At the TASK level, O-vacancy defect near the interface of an amorphous La₂O₃ film on amorphous HfO₂ (5.7 Å from interface 1 in a-La₂O₃, coordinated by 4 La) (remark: one site in one model; a metastable level in HSE06; the glass itself may hold the carrier; a nearby site is lower; a lower state of another sort isn't counted; not converged with the cell's size; the same calculation in HSE06 missed its lab check) shows a thermodynamic charge-state transition energy (+1/0) measured from the valence band top of amorphous La₂O₃ of 3.99 eV.

At the r2SCAN meta-GGA level, O-vacancy defect near the interface of an amorphous La₂O₃ film on amorphous SiO₂ (4.6 Å from interface 2 in a-SiO₂, coordinated by 2 Si) (remark: one site in one model; one charge is only metastable; includes a wider rearrangement of the stack; not converged with the cell's size; the same calculation in HSE06 missed its lab check) shows a thermodynamic charge-state transition energy (+1/0) measured from the valence band top of amorphous La₂O₃ of -0.62 eV.